| Compound | System | Theory | Remark | Maximum depth d_max of Ar below the topmost host atom (negative above it) [Å] | Peak slab-atom recoil energy [eV] |
|---|---|---|---|---|---|
| β-Si3N4(0001) slab with 6.0 Si–H groups and 6.0 NH groups per nm² | one impact of a neutral 25 eV Ar atom, straight down the normal, aimed 0.10 Å off the H atom sitting 0.6 Å above the top and 0.53 Å off the N atom sitting 0.2 Å below the top, slab at 0 K | RPBE molecular dynamics | not checked against measurements; one trajectory, not a mean | 0.07 | 5.34 |